First-principles data

According to RPBE on rescaled r²SCAN geometries (VASP), Sb on Al's site at the coherent twin boundary on (111) in Al (space group Fm-3m) (relative to its site in the bulk) (remark: not checked against measurements) has a segregation energy in a hexagonally stacked layer 0.0 Å from the fault centre of -0.103 eV and a relative energy of the site with local cubic stacking at a distance of 2.3 Å from the middle of the fault of -0.028 eV.
According to LAK + Landauer transport, the (41-54) twin boundary in WC-type MoP (remark: the same calculation in r2SCAN missed its lab check on pure metals' clean boundaries) has an area-specific resistance of 1.73 fΩ m², an average electron reflection coefficient of 53.2 % and an area-normalized Landauer conductance of 0.3082 ×10¹⁵ S/m².
According to r²SCAN with spin–orbit coupling, A15 Nb3Al (space group Pm-3n) (remark: not checked against measurements; the phonons aren't converged; the lattice has imaginary phonons at 295 K in one or more functionals) has a ρλ at constant λ of 8.06 ×10⁻¹⁶ Ω m².
At the optB88-vdW//rev-vdW-DF2 level, the reaction AlH2(EtCp)* → AlH(EtCp)* + H* on Al/Co-terminated CoAl(110) (remark: this method puts whole depositions too far uphill) shows an energy of reaction with all species adsorbed separately of 0.06 eV.
At the r²SCAN level, an interstitial Co atom (Coᵢ) in niobium (Nb) (space group #229) shows a Bader charge on Co of -1.23 e, a Co site moment, m(Co) of 0.0 Bohr magnetons, a trace of the relaxation volume tensor of 16.7 Å³ and a d_min(Co-Nb) of 2.19 Å.
At the ωB97M-V/SMD//B3LYP-D4 level, Si-O bond breaking by acid hydrolysis (H₃O⁺, aqueous) in the Si(OSiH₃)₂Cl-OSiH₃ cluster model of SiO₂ (3 additional explicit water molecules, 1 M etchant, associative pathway, not the lowest path found) (remark: this method missed its lab check; a structure keeps a stray imaginary mode; probably too high, as the hydronium must stay beside the bond) shows a Gibbs free energy barrier at 25 °C (largest rise from the reactants or any preceding minimum) of 117.4 kJ/mol.
At the transition-state theory on ωB97M-V//r²SCAN+rVV10 level, the reaction O-H* + B2H6 → O-BH2* + BH3* + H2 (with further changes of bonds) on NH₂/OH/NH-terminated amorphous Si₂N₂O (1.7, 3.4 and 3.4 groups/nm², respectively) (cell footprint 1.18 nm², gas pressure set to 10 Pa) (remark: r2SCAN+rVV10 missed its lab check on sticking probabilities; a lower path may exist; its edge-sharing tetrahedra may be unusually reactive; one patch of a glass that a learned potential made; other bonds change too; the slab has a lower form) shows a log10 of the net turnover frequency in s⁻¹ at 150 °C, neglecting competing reactions of -5.8, a log10 of the net turnover frequency in s⁻¹ at 250 °C, neglecting competing reactions of -4.5, a log10 of the net turnover frequency in s⁻¹ at 350 °C, neglecting competing reactions of -3.6 and a log10 of the net turnover frequency in s⁻¹ at 450 °C, neglecting competing reactions of -2.9.
At the PBEsol level, In replacing Si (In_Si) in 3C-silicon carbide (net charge -1 e) (remark: from a small supercell, whose images affect the defect strongly) shows an isotropic on-site force constant of In of 19.5 eV/Å².
According to transition-state theory on rev-vdW-DF2//r²SCAN+rVV10, the reaction Ru(EtCp)(dmpd) → C14H19Ru* + H* (by C-H scission; Ru(EtCp)(dmpd) = (2,4-dimethylpentadienyl)(ethylcyclopentadienyl)ruthenium) at a full inhibitor layer of acetylacetone (enol) (bound by Hacac → C5H7O2* + ½ H2; 2.5 per nm²), less one molecule per cell, on clean (0001) facet of Ru (cell footprint 1.57 nm², gas pressure set to 10 Pa) (remark: not checked against measurements; with estimated vibrations) has an Arrhenius activation energy of the surface reaction starting from the adsorbed state at 250 °C of 0.43 eV, a log10(k/s⁻¹) from the adsorbed state at 250 °C of 9.9, a log10 of the rate constant of the reverse reaction in s⁻¹ at 250 °C of 5.2 and a log10 of the reactive sticking probability at 250 °C of -1.6.
According to scalar-relativistic Hartree-Fock, a two-atom system of uncharged Au and Tl in free space (lowest-energy electronic solution found, vs. two non-interacting atoms) (remark: not checked against measurements) has an E_int at R = 0.45 Å of 8311.9 eV, an E_int at R = 0.5 Å of 5782.5 eV, an E_int at R = 0.6 Å of 3044.9 eV, an E_int at R = 0.7 Å of 1725.0 eV, an E_int at R = 0.8 Å of 1020.1 eV and an E_int at R = 0.9 Å of 625.1 eV.
According to harmonic transition-state theory on RPBE//rev-vdW-DF2, AlHI₂_ad → AlHI_ad + I_ad on Al-terminated γ-TiAl (110) has a log₁₀ of the forward rate constant kf (s⁻¹) at 200 °C of 10.0, a log₁₀ of the forward rate constant kf (s⁻¹) at 300 °C of 10.4, a log₁₀ of the forward rate constant kf (s⁻¹) at 400 °C of 10.7, a log10 of the backward rate constant in site⁻¹ s⁻¹ at 300 °C and unit coverages of 11.6 and a log10 of the probability of reaction per surface impingement from the gas at 300 °C of 0.0.
According to r²SCAN, a Ga atom (neighbours O at 1.83, 1.84 and 1.85 Å; H at 1.62 Å; nearest metal Ga at 3.08 Å; 1.62 Å from the defect) at an O vacancy holding one H (charge -1; as H on metal; the missing O was bonded to 2 Ga and 1 Zn; nearest metals In at 1.8 Å, Zn at 2.1 Å, Ga at 2.7 Å, In at 3.0 Å and Ga at 3.1 Å) in amorphous In-Ga-Zn oxide (In:Ga:Zn = 1:1:2) (remark: not checked against measurements; a learned potential made the glass; it may ionize in a larger cell; metals trap two of the electrons, and in HSE06 such forms are almost never as stable as charge +1; without the cell's charged background, about 0.2 eV higher per unit of positive charge; with the core hole its sign may differ) has an initial-state contribution to the Ga 1s binding energy shift from the average over Ga atoms in the defect-free film of 0.00 eV and a change in the atom's initial-state Ga 1s binding energy on introducing the defect of 0.36 eV.
According to LC-ωPBE-D3(BJ)/SMD//B3LYP-D4, the aqueous cleavage of the Si-Si bond of SiH2-SiH2 in the ring SiH2(SiH2)3 (a cluster model of amorphous silicon) by HF (explicit solvation by 3 further H2O, 1 mol dm⁻³ etchant, by an associative mechanism) (remark: this method missed its lab check) has a free energy of the product complex with respect to the isolated reactants at 25 °C of -91.3 kJ/mol.
At the transition-state theory on r²SCAN+rVV10 level, the reaction P-O + H2 → P-H + H-O of one molecule with one P-O bond in phosphosilicate glass with one P to eight Si (modelled as Si32P4O74) (at one 1.58 Å bond picked for a low transition state, with the attacked P bonded to 4 O, and the leaving O to 1 P and 1 Si at an angle of 143° to the bond) (remark: not checked against measurements; the glass is a bond-switching model; may be several orders of magnitude too high; the highest of 2 saddles; the H passes by way of another atom; a higher saddle may lie on the way; no tunnelling or back reaction) shows a log10 of the first-order rate constant in s⁻¹ at 25 °C for a molecule adjacent to the bond of -23.3 and a log10 of the rate in s⁻¹, normalized per bond, at the equilibrium gas loading for 1 bar and 25 °C of -28.9.
According to r²SCAN+rVV10, a free-standing HfO₂ slab (parent phase: polar orthorhombic Pca21, orientation: (001), cation layers: 6) (polar c axis, 1 O replaced by 2 Cl apiece on each surface per 26 Å² cell, faces labeled by the as-cut polarization) (remark: not checked against measurements; the film left that phase as it relaxed, and what it became depends on the search) has a ⟨q_Bader⟩ of cations in cation layer 1 (numbered from the surface that P points to) of 2.55 e, a ⟨q_Bader⟩ of cations in cation layer 2 (numbered from the surface that P points to) of 2.65 e, a ⟨q_Bader⟩ of cations in cation layer 3 (numbered from the surface that P points to) of 2.65 e, a ⟨q_Bader⟩ of cations in cation layer 4 (numbered from the surface that P points to) of 2.65 e, a ⟨q_Bader⟩ of cations in cation layer 5 (numbered from the surface that P points to) of 2.64 e and a ⟨q_Bader⟩ of cations in cation layer 6 (numbered from the surface that P points to) of 2.54 e.
At the PBEsol on r²SCAN geometries level, Ag replacing Ni (Ag_Ni) in nickel monoaluminide (NiAl) (space group #221) (remark: not checked against measurements) shows a defect formation energy of dissolved Ag, chemical potentials fixed by bulk Ag and bulk Ni of 1.63 eV.
According to optB88-vdW//r²SCAN+rVV10, the reaction Hf(NMe2)4 → C8H23HfN4* + H* (by C-H scission; Hf(NMe2)4 = tetrakis(dimethylamido)hafnium) at a full inhibitor layer of butanethiol (bound by BuSH → C4H9S* + ½ H2; 5.6 per nm²) on bare Cu(110) (1.08 nm² cell) (remark: not checked against measurements; a surface atom is drawn up, over an unknown barrier; from a constrained structure, not a true saddle; the inhibitors move aside, over an unknown barrier) has a transition-state energy relative to the separated reactants of 2.80 eV and an activation energy Ea referenced to the adsorbed state of 3.58 eV.
According to r²SCAN on r²SCAN+rVV10 geometries, a C atom (in C4H10AlO; bonded to H, O and 2 C) of reacted AlMe2(OiPr) (split into C4H10AlO (on O) and CH3 (on Si)) on am-SiO₂ with a surface OH concentration of 4.1 per nm² (surface coverage 0.69 nm⁻²) (remark: one small patch, and a learned potential made the glass; the surface is metastable, as it has a lower form; other products may be lower) has a ground-state q_Bader(C) of 0.55 e, a Bader charge on C in the core-hole state, including the charge of the hole of -0.57 e and a ΔN_Bader of the adsorbate (core-hole state minus ground state, overestimates charge transfer) of 0.10.
According to RPBE//rev-vdW-DF2, AlH(CH₃)Cl* → AlH(CH₃)* + Cl* on the Al-terminated θ-CuAl₂(001) surface (remark: this method puts whole depositions too far uphill) has an energy of reaction with all species adsorbed separately of 0.02 eV.
According to r²SCAN-D4//PBE0-D3(BJ), the gas-phase reaction [InEt3]2 → 2 InEt3 (remark: the dimer is a loose pair) has a reaction enthalpy for dissociation at 298 K of 47.4 kJ/mol.
At the optB88-vdW//rev-vdW-DF2 level, the reaction MoH2(Cp)* → MoH2* + (Cp)* on Mo(321) (remark: the same calculation in rev-vdW-DF2 missed its lab check; the barrier may be far too high, as the path may not begin at the reactant's lowest pose; DFT didn't follow the whole path) shows a barrier height from the adsorbed reactant to the transition state of 1.17 eV.
At the ωB97M-V/C-PCM//B3LYP-D4 with no outer waters level, the solution-phase equilibrium C₆H₄N₃⁻ + [Pd(H₂O)₄]²⁺ ⇌ [Pd(C₆H₄N₃)(H₂O)₃]⁺ + H₂O (solvent: water) (ligand, in any protonation state: benzotriazole) (remark: the same calculation in ωB97M-V/SMD missed its lab check) shows a log10 of the stability constant at 25 °C of 25.5.
At the r²SCAN level, Cl_O in amorphous In-Ga-Zn-O (In:Ga:Zn = 3:2:1) (charge +1, as a chloride ion, with Cl bonded to Zn at 2.25 Å, Ga at 2.25 Å, In at 2.62 Å) (remark: a learned potential made the glass) shows a wavenumber of the highest harmonic normal mode of the defect in a frozen host of 317 cm-1 and an AIM charge q(Cl) of that atom of -0.60 e.
According to r²SCAN, interstitial F in amorphous In-Ga-Zn-O with an In:Ga:Zn atomic ratio of 1:2:1 (charge -1, as a fluoride ion, with F bonded to Ga at 1.91 Å) (remark: a learned potential made the glass) has a wavenumber of the highest harmonic normal mode of the defect in a frozen host of 398 cm-1 and an AIM charge q(F) of that atom of -0.81 e.
According to LAK on r²SCAN geometries, a Ga atom (neighbours O at 1.85, 1.91 and 1.96 Å; H at 1.54 Å; nearest metal Zn at 3.19 Å; 1.54 Å from the defect) at interstitial H (charge -1; as H on metal; nearest metals Ga at 1.5 Å, Ga at 3.6 Å, Ga at 3.6 Å and Zn at 3.9 Å) in low-density amorphous InGaZnO₄ (4.75 g/cm³) (remark: such values missed their lab check; a learned potential made the glass; usually not the lowest form at this charge) has a ⁷¹Ga QCC (C_Q) of -31.8 MHz and a quadrupolar asymmetry of 0.35.
According to RPBE//rev-vdW-DF2, the reaction CH3N* → CH3* + N* on Si-terminated TaSi2(10-12) (remark: not checked against measurements; the surface itself rearranges) has an energy of reaction with all species adsorbed separately of -0.27 eV.
At the r²SCAN+rVV10 level, polar Pca2₁ Hf₀.₅Zr₀.₅O₂ containing Lu on 6.25% of cation sites together with compensating O-site vacancies on 1.56% of O sites ((111) film, equibiaxial strain +2%, one SQS realization, cell contents Hf₁₅Zr₁₅Lu₂O₆₃) shows a Born effective charge Z* of Lu (average) of 3.85 e, a Born effective charge Z* of Hf (average) of 5.22 e, a Born effective charge Z* of Zr (average) of 5.29 e and a Born effective charge Z* of O (average) of -2.62 e.
According to HSE06, interstitial H in zinc-blende CdTe (space group F-43m) (in its lowest form at each charge) (remark: not checked against measurements) has a relaxation volume at charge -1, Fermi level at the top of the valence band of 0.3 Å³, a defect relaxation volume in charge state -1 at EF = E_CBM of -13.5 Å³, a min. slope of formation energy vs. (001) biaxial tensile strain across orientational variants of the defect, q = -1, EF = VBM of -4 meV/%, a biaxial strain coefficient of the defect formation energy ((001) plane, tensile positive), highest value over all orientations, charge state -1, Fermi energy at the valence-band edge of 6 meV/%, a dE_f/dε for uniaxial stress ∥ [110] (ε > 0 in tension, q = -1, EF = E_VBM, min. over orientations) of -11 meV/% and a strain coefficient of the formation energy (tension positive) for uniaxial loading along [110] with free lateral relaxation, most positive over orientations, charge -1, Fermi level at EV of 17 meV/%.
According to HSE06, Nb on Si's site in diamond cubic Si (space group Fd-3m) (net spin 0 μB at charge +1 and 1 μB at charge 0) (remark: one vibration describes it poorly; such barriers missed their lab check, and real ones can be far lower) has a classical barrier to hole trapping by the defect in charge state 0, from configuration-coordinate curves of 1.95 eV and a Marcus barrier height for hole trapping at the defect with charge 0 of 0.00 eV.
At the r²SCAN level, a Zn atom (bonded to 4 O; to 5 O without the defect; 2.48 Å from the defect) at an O vacancy (charge +2; the missing O was bonded to 2 In and 2 Zn; nearest metals Zn at 2.5 Å, Zn at 2.5 Å, In at 2.5 Å, In at 3.0 Å and Zn at 3.1 Å) in amorphous In-Ga-Zn oxide (In:Ga:Zn = 2:1:3) (remark: such values missed their lab check; a learned potential made the glass) shows a zinc-67 quadrupolar coupling C_Q of 27.4 MHz and a quadrupolar asymmetry of 0.73.
According to ωB97M-V/SMD//B3LYP-D4, the wet-chemical oxidation of silicon by an aqueous HF/H₂O₂ mixture as modeled at the Si-Si bond of the Si(OH)₃-SiH₃ cluster (stepwise oxidation mechanism, with 3 additional explicit waters, etchant as a preformed complex at 1 M) (remark: this method missed its lab check) has an electronic energy of the reactant complex relative to the isolated reactants of -44.7 kJ/mol, an electronic energy of TS1 (Si–O bond formation and H transfer) relative to the separated reactants of 7.4 kJ/mol, a ΔE_elec of the intermediate (adduct) vs. separated reactants of 5.8 kJ/mol, an electronic energy of the second transition state relative to the separated reactants (Si-O forms, Si-Si breaks, O-O breaks and 2 H transfers) of 41.6 kJ/mol and an E_elec(PC) rel. to isolated reactants of -599.8 kJ/mol.
At the HSE06 level, LaRhZn (space group #62) (crystal structure from r2SCAN, cell edges b, a, c in order of increasing length) shows a ⟨vF⟩ of 4.56 ×10⁵ m/s.